| Crystal | Case | Method | Remark | Result |
|---|---|---|---|---|
| Si(100)-2×1 surface saturated with H–Si–Si–OH dimers, all oriented the same way within a row | C atom (in C6H10; bonded to 2 H and 2 C; one of 2 alike) of reacted 3-hexyne (inserted into a surface Si-Si bond), 0.85 nm⁻² coverage | HSE06 ΔSCF on r2SCAN+rVV10 geometries | not checked against measurements; other products may be lower | core-level C 1s binding-energy shift (relative to C bonded to 2 H and 2 C in gaseous hexyne) -1.92 eV |
| bare NiSi(010), in the setting Pnma, whose b is the shortest axis | C atom (bonded to 3 H and N; one of 3 alike) of intact adsorbed AlH3(NMe3), coverage 0.89 per nm² | RPBE ΔSCF on r2SCAN+rVV10 geometries | not checked against measurements; the thin slab distorts; the surface is metastable, as it has a lower form; at best metastable, as a reacted form is lower; the hole is probably overscreened in this small cell | core-level C 1s binding-energy shift (relative to C bonded to 3 H and N in gaseous AlH3(NMe3), after adding the adsorbate-free surface's work function) -0.08 eV |